First-principles data

When the Ta₅W₄ (110) surface (space group I4/mmm) (d_slab = 20.5 Å) is calculated with PBEsol, the DOS within ~0.2 eV of E_F is 0.805 states/eV per atom. We ran r²SCAN on ZrCu₂Si₂ (space group I4/mmm) and found that its DOS within ~0.2 eV of E_F is 0.244 states/eV per atom. We ran LDA on an isolated sheet of 1T-NbTe₂ (2L) and found that its DOS within ~0.2 eV of E_F is 0.621 states/eV per atom. We ran vdW-DF3-opt2 on the ScHfIrCu (110) surface (space group F4̄3m) (d_slab = 11.4 Å) and found that its DOS within ~0.2 eV of E_F is 0.736 states/eV per atom. When the V₆Mo₂Mn (010) surface (space group C2/m) (d_slab = 4.3 Å) is calculated with r²SCAN+rVV10, the DOS within ~0.2 eV of E_F is 1.504 states/eV per atom. When the Y₆Bi₅Te (010) surface (space group C2/m) (d_slab = 13.2 Å) is calculated with PBEsol, the DOS within ~0.2 eV of E_F is 0.397 states/eV per atom. We ran WC on the Ba₂CaTaO₆ (010) surface (space group C2/m) (d_slab = 5.9 Å) and found that its DOS within ~0.2 eV of E_F is 0.922 states/eV per atom. We ran r²SCAN+SOC on BaPd₂Ga (space group P6₃/mmc) and found that its DOS within ~0.2 eV of E_F is 0.453 states/eV per atom. We ran LDA (VWN) on the Hf₂CuGe (010) surface (space group P2₁/m) (d_slab = 7.5 Å) and found that its DOS within ~0.2 eV of E_F is 0.735 states/eV per atom. When Ga₃NPSb (space group P3m1) is calculated with LDA, the DOS within ~0.2 eV of E_F is 0.171 states/eV per atom. When TaPtNiCu (space group I4̄m2) is calculated with PBEsol, the DOS within ~0.2 eV of E_F is 0.622 states/eV per atom and the mean Fermi speed is 1.980 10⁵ m/s. We ran HSE12 on a (001)-oriented slab of Nb (roughly 14 Å in thickness, outermost Nb sites occupied by Ti) and found that its DOS within ~0.2 eV of E_F is 0.572 states/eV per atom, its spin polarization near E_F is 0.78 % and its largest local spin magnetic moment μ_spin is 1.417 μ_B. We ran PBEsol on the (110) surface of SrLa2 (space group I4/mmm) (7.9 Å film) and found that its DOS within ~0.2 eV of E_F is 1.642 states/eV per atom. We ran r²SCAN on PdSe (space group P4₂/mmc) and found that its DOS within ~0.2 eV of E_F is 0.293 states/eV per atom and its mean Fermi speed is 2.343 10⁵ m/s. When the (001) surface of Sb3Te2Se2 (space group C2/m) (14.3 Å film) is calculated with HSE06, the DOS within ~0.2 eV of E_F is 0.248 states/eV per atom. We ran r²SCAN+rVV10+SOC on the RhPt₄ (101̄1) surface (space group R3̄m) (d_slab = 7.1 Å) and found that its DOS within ~0.2 eV of E_F is 1.444 states/eV per atom. We ran HSEsol on the (110) surface of CaYPt2 (space group Fm-3m) (7.3 Å film) and found that its DOS within ~0.2 eV of E_F is 0.403 states/eV per atom. When the Pd₄Au₅ (100) surface (space group I4/mmm) (d_slab = 8.5 Å) is calculated with r²SCAN, the DOS within ~0.2 eV of E_F is 0.749 states/eV per atom. We ran r²SCAN+rVV10 on the ScZr₂Zn₆ (101̄0) surface (space group P6/mmm) (d_slab = 12.8 Å) and found that its DOS within ~0.2 eV of E_F is 0.904 states/eV per atom. We ran r²SCAN+rVV10 on the Ta₃Nb₂Fe (100) surface (space group Cmmm) (d_slab = 9.0 Å) and found that its DOS within ~0.2 eV of E_F is 0.996 states/eV per atom, its spin polarization near E_F is 9.08 % and its largest local spin magnetic moment μ_spin is 2.482 μ_B. We ran HSE06 on the Ti₂Nb₂In (110) surface (space group C2/m) (d_slab = 12.7 Å) and found that its DOS within ~0.2 eV of E_F is 0.918 states/eV per atom. We ran vdW-DF-cx on the ScAgGe (112̄0) surface (space group P6̄m2) (d_slab = 4.3 Å) and found that its DOS within ~0.2 eV of E_F is 0.728 states/eV per atom. When a (101̄0)-oriented slab of Mo₂GaC (roughly 8 Å in thickness, outermost Ga sites occupied by Al) is calculated with HISS, the DOS within ~0.2 eV of E_F is 0.500 states/eV per atom. When the V₂MnPd₈ (001) surface (space group C2/m) (d_slab = 11.7 Å) is calculated with HSE06 (remark: doubtful: the cells may be in different spin or electronic states, so their differences needn't come from the stated change), the DOS within ~0.2 eV of E_F is 0.389 states/eV per atom and the spin polarization near E_F is 20.31 %.